Calculated properties

Task: estimate the ωB97M-V/SMD//B3LYP-D4 with no outer waters result for the aqueous conversion of [Sn(OH)2(H2O)] (distorted trigonal pyramidal, singlet) to [Sn(OH)2(H2O)2] (seesaw, singlet) (balanced by liquid water) (remark: not checked against measurements).
Answer: standard free energy change ΔG° at 25 °C 9.6 kJ mol⁻¹

Q: What does PBE0-D3(BJ)/SMD//B3LYP-D4 with no outer waters give for the aqueous conversion of [MoO3(C2H3O2)2(H2O)]²⁻ (distorted octahedral, singlet, ligand bound by 2 carboxyl O) to [MoO3(C2H3O2)2]²⁻ (octahedral, singlet, ligand bound by 3 carboxyl O) (balanced by liquid water; ligand, in any protonation state: acetate) (remark: not checked against measurements)?
A: The standard free energy change ΔG° at 25 °C is -2.5 kJ mol⁻¹.

Q: What does r2SCAN-D4/SMD//B3LYP-D4 with no outer waters give for the aqueous conversion of [SnF3(H2O)3]⁺ (octahedral, singlet) to [SnF3(H2O)4]⁺ (pentagonal bipyramidal, singlet) (equation balanced using liquid H2O) (remark: not checked against measurements)?
A: The standard free energy change ΔG° at 25 °C is 19.1 kJ mol⁻¹.

Q: What does r2SCAN-D4/SMD//B3LYP-D4 with no outer waters give for the aqueous conversion of [Ti(C4H4O6)(OH)2(H2O)2] (distorted octahedral, singlet, ligand bound by 1 alcohol O and 1 carboxyl O, protonated at alcohol O and carboxyl O) to [Ti(C4H4O6)(OH)2(H2O)] (octahedral, singlet, ligand bound by 1 alcohol OH and 2 carboxyl O, protonated at alcohol O and coordinated alcohol O) (balanced by liquid water; ligand, in any protonation state: L-tartrate) (remark: not checked against measurements)?
A: The standard free energy change ΔG° at 25 °C is 11.8 kJ mol⁻¹.

Q: What does LC-ωPBE-D3(BJ)/SMD//B3LYP-D4 with no outer waters give for the aqueous conversion of [Cd(C2H4NO2)(H2O)4]⁺ (octahedral, singlet, ligand bound by 1 amine N and 1 carboxyl O) to [Cd(C2H4NO2)(H2O)5]⁺ (octahedral, singlet, ligand bound by 1 amine N) (balanced by liquid water; ligand, in any protonation state: glycinate) (remark: not checked against measurements)?
A: The standard free energy change ΔG° at 25 °C is 33.1 kJ mol⁻¹.

Task: estimate the ωB97M-V/SMD//B3LYP-D4 with 12 explicit outer waters and a learned potential's vibrations result for the aqueous conversion of [Co(H3SiO4)(H2O)5]²⁺ (octahedral, singlet, ligand bound by 1 O, protonated at O ×3) to [Co(H3SiO4)(H2O)5]²⁺ (octahedral, quintet, ligand bound by 1 O, protonated at O ×3) (ligand, in any protonation state: silicate) (remark: not checked against measurements; unsure by about 10 kJ/mol).
Answer: standard free energy change ΔG° at 25 °C 25.0 kJ mol⁻¹

Q: What does ωB97M-V/SMD//B3LYP-D4 with no outer waters give for the transformation of the singlet [Sn(OH)₅(H₂O)]⁻ octahedron into the singlet [Sn(OH)₅]⁻ trigonal bipyramid with water as solvent (equation balanced using liquid H2O) (remark: not checked against measurements)?
A: The standard free energy change ΔG° at 25 °C is -1.7 kJ mol⁻¹.

Task: estimate the LC-ωPBE-D3(BJ)/SMD//B3LYP-D4 with no outer waters result for the aqueous conversion of [Ge(C2H3O2)(C2H4O2)(OH)3] (trigonal bipyramidal, singlet, ligand bound by 2 carboxyl O, protonated at carboxyl O) to [Ge(C2H3O2)2(OH)2] (octahedral, singlet, ligand bound by 4 carboxyl O) (balanced by liquid water; ligand, in any protonation state: acetate) (remark: not checked against measurements).
Answer: standard free energy change ΔG° at 25 °C 7.5 kJ mol⁻¹